CuLi₆Si₂ (P3m1) by DFT (PBE) → volumetric mass density 2.19 g/cm³, signed distance to the hull of all other phases (positive above) 32 meV per atom, atomization energy per atom 2.71 eV per atom, total DOS at the Fermi energy 0.22 per eV per atom
Hf₂PdTe₂ (I4/mmm) by r²SCAN+rVV10 → volumetric mass density 10.30 g/cm³, atomization energy per atom 5.23 eV per atom, total DOS at the Fermi energy 0.60 per eV per atom
AcO₆Ra₂Ta (C2/m) by DFT (r2SCAN) → volumetric mass density 9.15 g/cm³, signed distance to the hull of all other phases (positive above) -17 meV per atom, atomization energy per atom 6.42 eV per atom
GeMn₂Rh₃ (P-3m1) by r²SCAN+rVV10 → volumetric mass density 9.96 g/cm³, signed distance to the hull of all other phases (positive above) -18 meV per atom, atomization energy per atom 5.32 eV per atom, total DOS at the Fermi energy 0.26 per eV per atom
GeTa₂Te₄ (P2/m) by r²SCAN+rVV10 → volumetric mass density 8.55 g/cm³, signed distance to the hull of all other phases (positive above) 50 meV per atom, atomization energy per atom 4.77 eV per atom, total DOS at the Fermi energy 0.20 per eV per atom
scandium orthotantalate (ScTaO₄) (Cmmm) by DFT (r2SCAN) → volumetric mass density 6.76 g/cm³, atomization energy per atom 7.32 eV per atom
ErCuAs2 (P4/nmm) by DFT (r2SCAN) → volumetric mass density 8.67 g/cm³, signed distance to the hull of all other phases (positive above) -19 meV per atom, total DOS at the Fermi energy 0.19 per eV per atom
Fe2O3 (C2/m) by r²SCAN+U+rVV10 → volumetric mass density 4.82 g/cm³, signed distance to the hull of all other phases (positive above) 57 meV per atom; vs lab value: Fe2O3 (α (hematite), R-3c): density = 5.26 g/cm³
Cu₃LiO₆Ru₂ (C2/m) by DFT (r2SCAN) → volumetric mass density 6.20 g/cm³, signed distance to the hull of all other phases (positive above) 13 meV per atom, atomization energy per atom 4.63 eV per atom
AlAsO4 (C2221) by DFT (r2SCAN) → volumetric mass density 3.03 g/cm³, signed distance to the hull of all other phases (positive above) 12 meV per atom; vs lab value: AlAsO4 (trigonal, P3121): density = 3.25 g/cm³ (298 K)
Al₂FeI₈ (C2/m) by r²SCAN+U+rVV10 → volumetric mass density 4.41 g/cm³, signed distance to the hull of all other phases (positive above) -4 meV per atom
RbNi(SeH)Se (Cmce) by r²SCAN+rVV10 → volumetric mass density 4.61 g/cm³, signed distance to the hull of all other phases (positive above) 83 meV per atom, atomization energy per atom 3.26 eV per atom
Au₃Bi₂K₃ (I-43m) by r²SCAN+rVV10 → volumetric mass density 7.83 g/cm³, signed distance to the hull of all other phases (positive above) 148 meV per atom, atomization energy per atom 2.67 eV per atom
CCoMnSiSm (Amm2) by DFT (r2SCAN) → volumetric mass density 7.25 g/cm³, signed distance to the hull of all other phases (positive above) 34 meV per atom, total DOS at the Fermi energy 0.34 per eV per atom
O3-type potassium chromite by r²SCAN+U → volumetric mass density 4.26 g/cm³
Dy₄La₂O₉ (Cm) by DFT (r2SCAN) → volumetric mass density 8.04 g/cm³, signed distance to the hull of all other phases (positive above) 35 meV per atom
Co₇N₂Pd (P4/mmm) by DFT (r2SCAN) → volumetric mass density 8.67 g/cm³, signed distance to the hull of all other phases (positive above) 43 meV per atom, atomization energy per atom 4.64 eV per atom, total DOS at the Fermi energy 0.54 per eV per atom
zirconium(I) bromide (ZrBr) (P-3m1) by r²SCAN+rVV10 → volumetric mass density 5.76 g/cm³, signed distance to the hull of all other phases (positive above) 87 meV per atom, atomization energy per atom 4.83 eV per atom, total DOS at the Fermi energy 0.43 per eV per atom
HfMoAs (Pnma) by DFT (r2SCAN) → volumetric mass density 11.41 g/cm³, signed distance to the hull of all other phases (positive above) 136 meV per atom, atomization energy per atom 5.59 eV per atom, total DOS at the Fermi energy 0.75 per eV per atom
Pb₂PdTl₂ (P4/mnc) by DFT (r2SCAN) → volumetric mass density 11.49 g/cm³, signed distance to the hull of all other phases (positive above) 58 meV per atom, atomization energy per atom 2.85 eV per atom, total DOS at the Fermi energy 0.52 per eV per atom
Al₄CoFe₄W (P4/mmm) by DFT (r2SCAN) → volumetric mass density 8.15 g/cm³, atomization energy per atom 4.79 eV per atom, total DOS at the Fermi energy 0.379 per eV per atom
MnN₂Na (I-42d) by DFT (r2SCAN) → volumetric mass density 3.45 g/cm³, signed distance to the hull of all other phases (positive above) 99 meV per atom, atomization energy per atom 3.77 eV per atom, total DOS at the Fermi energy 0.27 per eV per atom
tetragonal CuFe2O4 (I41/amd) by r²SCAN+U → volumetric mass density 5.36 g/cm³, signed distance to the hull of all other phases (positive above) 101 meV per atom, total DOS at the Fermi energy 0.05 per eV per atom; vs lab value: CuFe2O4 (spinel): density = 5.28 g/cm³ (X-ray density)
C₃CoMnN₃ (P-1) by DFT (r2SCAN) → volumetric mass density 3.02 g/cm³, signed distance to the hull of all other phases (positive above) 301 meV per atom, atomization energy per atom 5.50 eV per atom, total DOS at the Fermi energy 0.07 per eV per atom
Re₂Rh₂W (R-3m), no spin by DFT (r2SCAN) → volumetric mass density 17.46 g/cm³, atomization energy per atom 6.86 eV per atom, total DOS at the Fermi energy 0.734 per eV per atom
ClF₄LaRb₂ (P4/mmm) by DFT (r2SCAN) → volumetric mass density 4.07 g/cm³
PbSeO3 (P41) by DFT (r2SCAN) → volumetric mass density 6.86 g/cm³, signed distance to the hull of all other phases (positive above) 16 meV per atom, atomization energy per atom 3.87 eV per atom; vs lab value: PbSeO3 (molybdomenite, P21/m): density = 7.07 g/cm³ (synthetic)
AsGaMnTe (P-4m2) by DFT (r2SCAN) → volumetric mass density 5.21 g/cm³, signed distance to the hull of all other phases (positive above) 251 meV per atom, atomization energy per atom 3.07 eV per atom, total DOS at the Fermi energy 0.18 per eV per atom
C₆La₂MnSb (R3m) by r²SCAN+rVV10 → volumetric mass density 5.70 g/cm³, signed distance to the hull of all other phases (positive above) 110 meV per atom, atomization energy per atom 6.42 eV per atom, total DOS at the Fermi energy 0.39 per eV per atom
AlGa₂Te₃ (C2/m) by r²SCAN+rVV10 → volumetric mass density 4.94 g/cm³, signed distance to the hull of all other phases (positive above) 11 meV per atom, atomization energy per atom 3.31 eV per atom
AlInNa₂S₄ (I-4) by r²SCAN+rVV10 → volumetric mass density 2.75 g/cm³, atomization energy per atom 3.85 eV per atom
GdO₆RuSr₂ (I4/m) by DFT (r2SCAN) → volumetric mass density 6.31 g/cm³, signed distance to the hull of all other phases (positive above) 12 meV per atom, atomization energy per atom 5.77 eV per atom